First-principles data

r2SCAN gives orthorhombic zinc silicon nitride (for T = 600 K) a 3rd-order/2nd-order force ratio in percent for thermal displacements with classical statistics of 17, a four-phonon share of heat-carrying phonon scattering in per cent of 7 and a wave-like tunneling share of κ_L in percent of 2. r²SCAN+rVV10 and r²SCAN predicts that BaAl4Se7 (Pc, No. 7) has a maximum longitudinal piezoelectric modulus e of 0.44 C/m2, a maximum d_33 over all directions of 10.4 pC/N, a max. shear d coefficient of 15.9 pC/N, a magnitude of the piezoelectric charge constant under hydrostatic pressure of 1.1 pC/N, a largest longitudinal piezoelectric voltage constant of 86.0 mV m/N and a largest electromechanical coupling k_t² of 2.6 %. r2SCAN predicts that LaAlGeO5 (C2/c, No. 15) (remark: has imaginary modes; without LO-TO splitting) has a highest optical phonon frequency at Γ of 820 cm-1. r2SCAN predicts that CdZn2S3 (Cc, No. 9) (remark: signs depend on the cell's orientation) has a piezoelectric stress constant (e31) of -0.11 C/m2, a piezoelectric stress constant (e32) of -0.11 C/m2, a piezoelectric stress constant (e33) of 0.25 C/m2 and a piezoelectric stress constant (e35) of 0.01 C/m2. r²SCAN+U predicts that BaCo2(P2O7)2 (P-1, No. 2) (remark: without LO-TO splitting) has a highest optical phonon frequency at Γ of 1204 cm-1. r2SCAN gives ZnIr2Se4 (Fd-3m, No. 227) (for T = 600 K) a median mean free path of heat-carrying phonons of 81 nm, a median heat-carrier speed of 2.2 km/s and a median phonon scattering time for heat-carrying modes of 33 ps. r²SCAN+SOC gives holes in Zn3Se2S (Cc, No. 9) a Seebeck coefficient at room temperature and a carrier concentration of 1e+18 cm⁻³ of 510 uV/K, a Seebeck coefficient at room temperature and a carrier concentration of 1e+19 cm⁻³ of 317 uV/K, a Seebeck coefficient at room temperature and a carrier concentration of 1e+20 cm⁻³ of 147 uV/K and a Seebeck coefficient at room temperature and a carrier concentration of 1e+21 cm⁻³ of 55 uV/K. r²SCAN+U predicts that Sr2FeO3 (Immm, No. 71) (for T = 300 K) has a cutoff frequency for 50% of the phonon heat transport in 100 nm grains of 103 cm-1 and a cutoff frequency for 90% of the phonon heat transport in 100 nm grains of 254 cm-1. r2SCAN gives InPSe3S (P1, No. 1) a fixed-lattice el-ph contribution to dE_g/dT at room temperature of -0.76 meV/K, a constant-volume zero-point band-gap renormalisation of -118 meV and a vibrational correction to the static bandgap at room temperature without lattice expansion of -288 meV. HSE06 predicts that chalcopyrite cadmium silicon diphosphide has an electronic contribution to the dielectric constant of 8.99, a refractive index n of 3.00, a Δn of 0.048, a sub-gap reflectivity R of 0.250 and an electronic polarisability of 14.7 Å³ per formula unit. In the lab, it shows a refractive index of 3.414 (at 632.8 nm, in the basal plane, 300 K) and a size of the birefringence of 0.051 (chalcopyrite, at 2066 nm, 300 K). r²SCAN+SOC predicts that holes in NaCuTe (P4/nmm, No. 129) has a maximum PF/τ at room temperature with a Seebeck coefficient of at least 100 μV/K in magnitude of 5.9 ×10¹⁰ W/(m K² s). r2SCAN gives Ba3Zn5In2O11 (F-43m, No. 216) a mean phonon frequency ⟨ω⟩ for Ba atoms of 96 cm-1, a mean phonon frequency ⟨ω⟩ for Zn atoms of 193 cm-1, a mean phonon frequency ⟨ω⟩ for In atoms of 173 cm-1 and a mean phonon frequency ⟨ω⟩ for O atoms of 391 cm-1.